We ran r²SCAN with the gap of HSE06, with independent particles on TiSrN₂ (space group No. 129) and found that its extinction coefficient k of the film at 633 nm is 0.07 and its refractive index n of the film at 633 nm is 3.07.
When Ta₂Zn₄O₉ (space group No. 165) is calculated with r²SCAN with the gap of HSE06, with independent particles, the extinction coefficient k of the film at 633 nm is 0.00 and the refractive index n of the film at 633 nm is 2.08.
We ran r²SCAN with the gap of HSE06, with independent particles on TiSn4O10 (space group P-1) and found that its extinction coefficient k of the film at 633 nm is 0.00 and its refractive index n of the film at 633 nm is 2.07.
We ran r²SCAN with the gap of HSE06, with independent particles on TiGeO4 (space group Cmmm) and found that its extinction coefficient k of the film at 633 nm is 0.00 and its refractive index n of the film at 633 nm is 2.25.
When Cd₂Mg₂TeSe₃ (space group No. 5) is calculated with r²SCAN+rVV10 with the gap of HSE06, with independent particles, the extinction coefficient k of the film at 633 nm is 0.00 and the refractive index n of the film at 633 nm is 2.47.
When SnSe₂ (space group No. 43) is calculated with r²SCAN with the gap of HSE06, with independent particles, the extinction coefficient k of the film at 633 nm is 0.00 and the refractive index n of the film at 633 nm is 2.74.
We ran r²SCAN+rVV10 with the gap of HSE06, with independent particles on SrReN3 (space group P21/c) and found that its extinction coefficient k of the film at 633 nm is 0.00 and its refractive index n of the film at 633 nm is 2.76.
We ran r²SCAN+rVV10 with the gap of HSE06, with independent particles on Tl₄As₂O₇ (space group No. 164) and found that its extinction coefficient k of the film at 633 nm is 0.00 and its refractive index n of the film at 633 nm is 2.24.
We ran r²SCAN with the gap of HSE06, with independent particles on Li2Ti6O13 (space group C2/m) and found that its extinction coefficient k of the film at 633 nm is 0.00 and its refractive index n of the film at 633 nm is 2.13.